Simulation summary

crystal & symmetry & case & method & remark & result & observed \\
\hline
stannite HgCu2GeTe4 & #121 & - & DFT-r2SCAN & - & calculated electronic band gap 0.0 eV & - \\
alpha-PbO2-type germanium(IV) oxide & #60 & under biaxial strain of -1.5% in the (001) plane & DFT-r2SCAN & - & longest center-to-vertex distance in the O coordination polyhedron 1.910 angstrom; lattice strain perpendicular to the (001) planes 1.062 % & - \\
ordered Sn0.4Ge0.6S0.4Te0.6 & #8 & uniaxially strained by +1% along [100], zero transverse strain & mBJ & - & calculated lowest direct bandgap 0.757 eV & - \\
NbSc2NaO6 & #146 & - & MACE-MPA-0 (machine-learned potential) & - & volume 13 A^3/atom & - \\
NbTaGe3As & #8 & - & SOGGA & - & volume 17 A^3/atom & - \\
AgZr2Mg2 & #139 & - & HSE03 & - & volume 21 A^3/atom & - \\
Ga3BP4 & P-4m2 & +2.25% biaxial strain in the (001) plane, other dimensions held & DFT (LDA) & - & strain energy per atom 12.32 meV/atom; mean in-plane normal stress in the tension-positive convention 4.830 GPa & - \\
Cu4AgLi5 & #65 & uniaxial strain ∥ [100]: -2.25% & rev-vdW-DF2 & - & electronic DOS in a window of about ±0.2 eV centered on the Fermi energy 0.311 states/eV per atom & - \\
Rb2H2Te & #15 & under biaxial strain of +0.8% in the (100) plane & r²SCAN+D3(BJ)-ATM & - & volume 31 A^3/atom & - \\
OsMn2Si & #47 & in the unit cell of Mn2FeSi & PBEsol+SOC & - & magnetization M 0.5 μB per atom & - \\
TaAg2 & Cmcm & - & HISS & - & volume 17 A^3/atom & - \\
Ga3MgBa & #22 & - & DFT-HSE06 & - & volume 24 A^3/atom & - \\
Ir2Nb & #141 & - & PBEsol+DMFT & - & largest local d moment surviving at long times in the paramagnet 0.143 μB; largest instantaneous d-shell magnetic moment 1.754 μB; mass enhancement m*/m 1.058 & - \\
ordered Hf0.5Zr1.5Pd & #99 & - & DFT-HSE06 & without LO-TO splitting & maximum zone-center phonon frequency (no LO-TO splitting) 230 cm⁻¹ & - \\
ordered GaP0.25As0.25Sb0.5 & #25 & - & DFT-HSE06 & - & lowest optical phonon frequency at Γ (imaginary shown as negative) 60.44 cm⁻¹ & - \\
chalcopyrite beryllium silicon nitride & #122 & (100) in-plane biaxial strain of +1.5%, no out-of-plane cell relaxation & DFT-PBEsol & - & strain energy per atom 5.862 meV/atom; mean in-plane normal stress in the tension-positive convention 7.713 GPa & - \\
ZrN (zirconium(III) nitride) & #160 & - & DFT-r2SCAN & doubtful & intrinsic resistivity at 300 K 62 μΩ·cm & ZrN (fcc, Fm-3m): resistivity = 21 μΩ cm \\
Ti2Ni2BaO7 & #139 & - & r²SCAN+rVV10 & not the ground state & magnetization M 0.3 μB per atom & - \\
ordered Al0.5In0.5SiS3 & #8 & uniaxial strain ∥ [100]: +1.2% & rVV10 & - & strain energy per atom 0.421 meV/atom; stress along the uniaxial loading direction (positive for tension) 0.503 GPa & - \\
BeZn5Te6 & P3m1 & - & DFT-HSE06 & - & ΔHf -0.6 eV per atom & - \\
Ba3Sb2 (tribarium diantimonide) & #164 & - & PET-OMat-S (machine-learned potential) & - & second-order elastic constant C44 15.22 GPa; Hill-averaged Poisson ratio 0.304; longitudinal acoustic velocity (polycrystalline average) 2.861 km s⁻¹; speed of sound (shear waves, polycrystal) 1.519 km s⁻¹; ΘD (elastic) 141.5 K & - \\
SnPb3S4 & #166 & - & evGW@r²SCAN & - & calculated electronic band gap 0.5 eV & - \\
PdTl2ClBr3 & #38 & - & DFT-HSE06 & - & calculated electronic band gap 2.0 eV & - \\
AlMn2Mo & #225 & - & vdW-DF2 & - & lowest optical phonon frequency at Γ (imaginary shown as negative) 173.4 cm⁻¹ & - \\